LaPtAs (P6₃/mmc) / r2SCAN meta-GGA / spectral reflectance R(λ) at 450 nm 42 % / spectral reflectance R(λ) at 550 nm 41 % / spectral reflectance R(λ) at 633 nm 45 % / spectral reflectance R(λ) at 650 nm 46 %
GeTe2 (Ibam) / r²SCAN+rVV10 / spectral reflectance R(λ) at 450 nm 34 % / spectral reflectance R(λ) at 550 nm 33 % / spectral reflectance R(λ) at 633 nm 32 % / spectral reflectance R(λ) at 650 nm 32 %
Li₅Hg₄Pb (P4/mmm) / r2SCAN meta-GGA / spectral reflectance R(λ) at 450 nm 82 % / spectral reflectance R(λ) at 550 nm 77 % / spectral reflectance R(λ) at 633 nm 79 % / spectral reflectance R(λ) at 650 nm 80 %
Mg₂Sb (C2/m) / r2SCAN meta-GGA / spectral reflectance R(λ) at 450 nm 52 % / spectral reflectance R(λ) at 550 nm 44 % / spectral reflectance R(λ) at 633 nm 46 % / spectral reflectance R(λ) at 650 nm 45 %
LaTiIr (P4/nmm) / r2SCAN meta-GGA / spectral reflectance R(λ) at 450 nm 47 % / spectral reflectance R(λ) at 550 nm 43 % / spectral reflectance R(λ) at 633 nm 48 % / spectral reflectance R(λ) at 650 nm 49 %
SrAgSi (I4̄m2) / r2SCAN meta-GGA / spectral reflectance R(λ) at 450 nm 39 % / spectral reflectance R(λ) at 550 nm 54 % / spectral reflectance R(λ) at 633 nm 51 % / spectral reflectance R(λ) at 650 nm 50 %
Pd4Ag3Au2 (C2/m) / r2SCAN meta-GGA / spectral reflectance R(λ) at 450 nm 53 % / spectral reflectance R(λ) at 550 nm 58 % / spectral reflectance R(λ) at 633 nm 60 % / spectral reflectance R(λ) at 650 nm 61 %
Hf₄C₂BiSb (P6̄m2) / r2SCAN meta-GGA / spectral reflectance R(λ) at 450 nm 44 % / spectral reflectance R(λ) at 550 nm 51 % / spectral reflectance R(λ) at 633 nm 57 % / spectral reflectance R(λ) at 650 nm 58 %